According to hybrid DFT (HSE06), tetragonal C4Ge2SiSn (I-42m) has an energy relative to the I-4 order of -14.88 meV/atom.

At the optPBE-vdW level, orthorhombic AgAuGa2Se4 (silver gold gallium selenide) (Aem2) (remark: doubtful: it includes the strain energy of another functional's geometry) shows an energy relative to the I-4 order of 34.26 meV/atom.

According to hybrid DFT (HSE06), orthorhombic Ag2InSbSe4 (Ama2) has an energy relative to the I-4 order of -16.80 meV/atom.

At the hybrid DFT (HSE06) level, orthorhombic MgZnSn2As4 (magnesium zinc tin arsenide) (Ama2) (remark: doubtful: it includes the strain energy of another functional's geometry) shows an energy relative to the I-4 order of 34.64 meV/atom.

According to PET-MAD-S 1.6 (machine-learned potential), NaAgIn2Se4 (Fmm2) has an energy relative to the I-4 order of 13.12 meV/atom.

At the PBEsol+U level, orthorhombic CuHg2GaSe4 (copper mercury gallium selenide) (Ama2) (remark: doubtful: it includes the strain energy of another functional's geometry) shows an energy relative to the I-4 order of 8.867 meV/atom.

According to revPBE0, orthorhombic BiGa2AlN4 (bismuth gallium aluminum nitride) (Fmm2) (remark: doubtful: it includes the strain energy of another functional's geometry) has an energy relative to the I-4 order of -7.402 meV/atom.

According to DFT-PBEsol, orthorhombic MgY2Se4 (magnesium yttrium selenide) (Aem2) has an energy relative to the I-4 order of 9.397 meV/atom.

At the hybrid DFT (HSE06) level, CdHgZn2S4 (Fmm2) shows an energy relative to the I-4 order of 10.07 meV/atom.

At the hybrid DFT (HSE06) level, orthorhombic BeGeP4SnZn (Ama2) shows an energy relative to the I-4 order of 31.42 meV/atom.

At the PET-MAD-S 1.6 (machine-learned potential) level, MgAg2GeSe4 (Fmm2) shows an energy relative to the I-4 order of 14.36 meV/atom.

At the r²SCAN+D3(BJ)+SOC level, orthorhombic Cd4Po2SSe (Fmm2) (remark: doubtful: it includes the strain energy of another functional's geometry) shows an energy relative to the I-4 order of 19.55 meV/atom.

At the DFT (r2SCAN) level, tetragonal InGaAlTe4 (indium gallium aluminum telluride) (P-4) (P-4 ordered phase, 67% dissimilar pairs) (remark: doubtful: it includes the strain energy of another functional's geometry) shows an energy relative to the I-4 order of 8.538 meV/atom.

At the SG4 level, Ag3InAl2Se6 (I-42d) (remark: doubtful: it includes the strain energy of another functional's geometry) shows an energy relative to the I-4 order of 0.988 meV/atom.

According to sX-LDA, LiAgIn2Se4 (Fmm2) (remark: doubtful: it includes the strain energy of another functional's geometry) has an energy relative to the I-4 order of 8.249 meV/atom.

According to TPSSh, orthorhombic Hg2MgZnSe4 (mercury magnesium zinc selenide) (Fmm2) (remark: doubtful: it includes the strain energy of another functional's geometry) has an energy relative to the I-4 order of 2.377 meV/atom.

According to MS-PBEl, orthorhombic MgAl2Se4 (magnesium aluminum selenide) (Ama2) (remark: doubtful: it includes the strain energy of another functional's geometry) has an energy relative to the I-4 order of 39.69 meV/atom.

At the DFT-PBEsol level, orthorhombic Al4SSeSi2 (Aem2) shows an energy relative to the I-4 order of 29.65 meV/atom.

According to CAM-B3LYP, triclinic GeS4Si (P1) (remark: doubtful: it includes the strain energy of another functional's geometry) has an energy relative to the I-4 order of 2.093 meV/atom.

According to hybrid DFT (HSE06), monoclinic ScAg2GaS4 (scandium silver gallium sulfide) (C2) (atomic ordering with C2 symmetry) (remark: doubtful: it includes the strain energy of another functional's geometry) has an energy relative to the I-4 order of 3.494 meV/atom.

According to GFN1-xTB (tight binding), Ag2ZnCl4 (Fmm2) has an energy relative to the I-4 order of -7.158 meV/atom.

At the AM05 level, CdSnZn2Te4 (Ama2) (remark: doubtful: it includes the strain energy of another functional's geometry) shows an energy relative to the I-4 order of 4.344 meV/atom.

At the TM level, orthorhombic Ag2MnGaSe4 (silver manganese gallium selenide) (Ama2) (remark: doubtful: it includes the strain energy of another functional's geometry) shows an energy relative to the I-4 order of 22.72 meV/atom.

At the MS1 level, triclinic CuAgGa2Se4 (copper silver gallium selenide) (P1) (remark: doubtful: it includes the strain energy of another functional's geometry) shows an energy relative to the I-4 order of 52.02 meV/atom.